Computed values

siloxane-terminated α-quartz SiO$_2$(0001), bare, etch step (*O)SiF3 + Cl2(g) → *OCl + SiClF3(g) (Cl2 breaking the last Si-O back bond; once the site has reacted with 3 HF), 1.44 nm² surface cell / transition-state theory on HSE06-D3(BJ)//r2SCAN+rVV10 with a ωB97M-V cluster correction (remark: r2SCAN+rVV10 missed its lab check on barriers; a lower path may exist) / base-10 logarithm of the reaction rate in s⁻¹ per unoccupied site, starting from the gaseous reactant at 1 Torr and 25 °C -52.3 / base-10 logarithm of the reaction rate in s⁻¹ per unoccupied site, starting from the gaseous reactant at 1 Torr and 250 °C -29.0 / base-10 logarithm of the reaction rate in s⁻¹ per unoccupied site, starting from the gaseous reactant at 1 Torr and 600 °C -16.5 / log base 10 of the per-second reaction rate constant of the adsorbed species at 25 °C -46.3 / log base 10 of the per-second reaction rate constant of the adsorbed species at 250 °C -21.6
Ge(110):H (1 H per top Ge), etch step (*Ge)(*GeH)GeF2 + H2O(g) → (*Ge)GeF2(OH) + *GeH2 (H2O breaking the Ge-Ge chain bond; once the site has reacted with 1 HF), 1.36 nm² surface cell / transition-state theory on RPBE//r2SCAN+rVV10 (remark: r2SCAN+rVV10 missed its lab check on barriers) / base-10 logarithm of the reaction rate in s⁻¹ per unoccupied site, starting from the gaseous reactant at 1 Torr and 25 °C -26.6 / base-10 logarithm of the reaction rate in s⁻¹ per unoccupied site, starting from the gaseous reactant at 1 Torr and 250 °C -14.4 / base-10 logarithm of the reaction rate in s⁻¹ per unoccupied site, starting from the gaseous reactant at 1 Torr and 600 °C -7.8